DFT results

compound	symmetry	theory	mass per unit volume [g/cm3]	decomposition energy (negative if stable) [meV atom⁻¹]
K2CrBr4F	P4/mmm, No. 123	r²SCAN+U	3.36	-4